Simulation summary

Within MACE-MPA-0+D3(BJ) (machine-learned potential), NbAsO5 (P4/nmm) (ε_[110] = +1%, uniaxial) is found to have a strain-induced change in total energy of 0.574 meV atom⁻¹ and a uniaxial stress (+ tensile, − compressive) of 1.368 GPa.
ordered Ga0.5Al0.5N (P3m1) (ε_biax = +1.5% in the (11-20) plane, all other strains zero) was studied in DFT (PBE), where its average nearest-neighbor distance equals 1.941 Å, its shortest bond length from N to its first coordination sphere equals 1.930 Å and its first-shell N bond distance (max.) equals 2.009 Å.